Formula & Symmetry & System & Functional & Result \\
\hline
trigonal IrGe$_{4}$ & P3$_{1}$21, trigonal & -4.5% biaxial strain in the (0001) plane & DFT-r2SCAN & electronic DOS in a window of about ±0.4 eV centered on the Fermi energy 0.229 states/eV per atom; strain energy per atom 59.14 meV/atom; average in-plane stress (tensile positive) -12.83 GPa \\
hexagonal BaGe$_{3}$O$_{4}$ & P$\bar{6}$2c, hexagonal & +2.4% biaxial strain in the (10-10) plane, other dimensions held & DFT-r2SCAN & hole effective mass (harmonic mean over directions) 0.897 m_0; strain energy per atom 7.070 meV/atom; average in-plane stress (tensile positive) 2.883 GPa \\
rhombohedral ScCr$_{2}$AlO$_{6}$ & R3, rhombohedral & +0.8% uniaxial strain along [0001] & MGGAC & largest atomic spin magnetic moment 2.872 μB \\
LaPt4Ag & F-43m & - & DFT (LDA) & electronic DOS in a window of about ±0.2 eV centered on the Fermi energy 0.698 states/eV per atom \\